Within optB88-vdW//rev-vdW-DF2, atomic W adlayer on Si-terminated tetragonal WSi2(112) (cell cross-section 1.24 nm^2) (remark: not checked against measurements; the surface itself rearranges; at best metastable in rev-vdW-DF2; lies above a mixture of thinner and denser layers in rev-vdW-DF2; may be far too high, as forms that rebuild the surface were set aside) is found to have a mean formation energy per adsorbate (8.0 per nm², against W(s)) of 0.96 eV, a mean formation energy per adsorbate (12.9 per nm², against W(s)) of 1.00 eV and a mean formation energy per adsorbate (14.5 per nm², against W(s)) of 0.98 eV.